Simulation summary

* glaserite-type K₃NaSe₂O₈ [P3̄m1], +1.5% [11̄00] uniaxial strain: GGA-PBEsol computed lowest direct band-gap energy E_dir 3.805 eV
* ZrTiSe₄ [Pmmn]: PBEsol0 computed lowest direct band-gap energy E_dir 1.600 eV
* beta-tin monosulfide [Cmcm], -1.6% [001] uniaxial strain: rev-vdW-DF2 (remark: doubtful: the gap is so narrow that the bands may be crossed or inverted) computed lowest direct band-gap energy E_dir 0.548 eV [experimental value: unstrained SnS (orthorhombic, Pnma): smallest direct gap 1.3 eV (bulk)]
* aluminum tantalate [C2/m], (001) plane strained biaxially by -3.6%: GGA-PBEsol computed lowest direct band-gap energy E_dir 4.411 eV
* GeSc₂SeTe₃ [Imm2]: HSE computed lowest direct band-gap energy E_dir 1.033 eV
* B1 sodium chloride: RPBE computed lowest direct band-gap energy E_dir 5.032 eV [experimental value: band gap 9.0 eV]
* Si3GeO8 [C2/m]: PBE0@PBE computed lowest direct band-gap energy E_dir 6.780 eV
* Ca2Sc2CAs2 [P-6m2], +1.2% uniaxial strain along [0001]: r²SCAN (remark: doubtful: the gap is so narrow that the bands may be crossed or inverted) computed lowest direct band-gap energy E_dir 0.081 eV
* MgTaNbO₆ [P4̄2₁m]: LAK computed lowest direct band-gap energy E_dir 2.985 eV
* sodium germanate [Cmc2₁]: r²SCAN computed lowest direct band-gap energy E_dir 4.014 eV
* GeSiO4 [Cmmm]: GW (G0W0 from PBE) computed lowest direct band-gap energy E_dir 5.173 eV
* WMoSe₄, 2D slab, in-plane strain: +0.5%, biaxial: HSE computed lowest direct band-gap energy E_dir 2.046 eV
* rutile titanium dioxide [P4₂/mnm]: GW (G0W0 from PBEsol) computed lowest direct band-gap energy E_dir 3.262 eV [experimental value: smallest direct gap 3.2 eV (rutile)]
* InGaP₂ [Cm]: PBE0@PBE computed lowest direct band-gap energy E_dir 2.149 eV [experimental value: Ga0.5In0.5P (alloy, F-43m): band gap 1.85 eV (direct)]
* Pb₃HfTi₂O₉ [Cmmm], at 2 GPa: HSEsol computed lowest direct band-gap energy E_dir 3.264 eV
* SnGeO₃ [C2/c]: HSE06@PBE computed lowest direct band-gap energy E_dir 2.677 eV